Simulation summary

We ran HSE06 ΔSCF on r2SCAN geometries on an O atom (neighbours Ga at 1.89 Å (which has 4 O), Ga at 1.93 Å (4 O), Ga at 1.94 Å (4 O); 2.22 Å from the defect) at an O vacancy (charge +2; the missing O was bonded to 3 Ga; nearest metals Ga at 2.2 Å, Ga at 2.3 Å, Ga at 2.4 Å, Ga at 2.9 Å and Ga at 3.3 Å) in amorphous gallium zinc oxide with an atomic Ga:Zn ratio of 5:1 (remark: not checked against measurements; a learned potential made the glass; without the cell's charged background, about 0.2 eV higher per unit of positive charge) and found that its E_B(O 1s) − ⟨E_B(O 1s, defect-free film)⟩ is 1.11 eV. When an O atom (bonded to 2 Ga and 1 Zn at 1.87 to 2.00 Å) in a-InGaZnO (In:Ga:Zn = 2:3:1) (quenched sample no. 8, free of defects) is calculated with HSE06 on r2SCAN geometries (remark: such values missed their lab check; a learned potential made the glass), the ¹⁷O quadrupolar coupling constant C_Q is 6.10 MHz. We ran rev-vdW-DF2 on adsorbed CCHCHC on silicon-terminated MoSi2(10-11) (hexagonal polymorph) (remark: this method missed its lab check) and found that its formation energy (reference species: CH4(g), H2(g)) is 4.86 eV. We ran PBEsol ΔSCF on HSE06 geometries on a Hf atom (bonded to 5 O at 1.95 to 2.16 Å and 1 H at 2.04 Å; bonded to the added H; 0.6 Å into the amorphous HfO2 from the interface) at an O vacancy with added H (charge -1; 1.5 Å into the amorphous HfO2 from the interface) in a stack of a-HfO2/a-SiO2 stack (remark: atoms' shifts narrowly missed their lab check; one small model of the interface; the frozen core made Hf's shifts 21% too large in test molecules) and found that its Hf 4f core-level shift with respect to the mean binding energy in the interior of a-HfO2 without the defect is -0.20 eV, its Hf 4f binding energy shift due to initial-state effects, relative to the line averaged over the interior of the amorphous HfO2 before the defect is introduced is -0.30 eV and its final-state relaxation component of the hafnium 4f photoemission shift from the average line inside the amorphous HfO2 before the defect is introduced is 0.10 eV.